Computed values

Al2 B1 H12 Li3 (C2) by r2SCAN -> crystal density 0.81 g/cm^3, energy relative to competing phases 43 meV/atom, cohesion energy 2.80 eV atom⁻¹
Co2 Mn1 P2 (I4/mmm) by r2SCAN -> crystal density 6.34 g/cm^3, cohesion energy 4.34 eV atom⁻¹, Fermi-level density of states 0.407 per eV per atom
Al2 Pb1 Zr4 (Cmmm) by r2SCAN -> crystal density 7.12 g/cm^3, energy relative to competing phases 91 meV/atom, cohesion energy 5.07 eV atom⁻¹, Fermi-level density of states 0.42 per eV per atom
NaCl-type silver(I) iodide by r2SCAN+rVV10 -> crystal density 6.98 g/cm^3, energy relative to competing phases 13 meV/atom, cohesion energy 2.57 eV atom⁻¹ [observed: AgI (iodyrite, P63mc): density 5.7 g/cm³ (calculated from X-ray cell); AgI (phase not stated): cohesive energy 453.23 kJ/mol, or 2.3487 eV per atom (enthalpy of atomisation at 298.15 K)]